First-principles data

| crystal | symmetry | system | theory | calculated band gap Eg [eV] |
|---|---|---|---|---|
| CoPt | - | (001) film, about 7 Å thick, with Ni for the outermost Pt | optPBE-vdW | 0.00 |
| SrAuBi | P63mc | (11-20) surface, 12.1 Å film | r2SCAN | 0.00 |
| orthorhombic HfSiTi | Pnma | - | LDA | 0.00 |
| CCaO3-IIIb(001) surface | - | 12.4 Å film | LDA | 4.34 |
| Fe2CoPt3 | - | (010) film, about 11 Å thick ({110} on the underlying tetragonal axes), with Cu for the outermost Fe | PBEsol | 0.00 |
| tetragonal Bi2InY(110) surface | P4/mmm | 5.9 Å film | WC | 0.00 |
| orthorhombic Ag5Pt3 | Cmmm | - | HSE06 | 0.00 |
| orthorhombic CoMoRh4RuTa | Amm2 | - | HISS+SOC | 0.00 |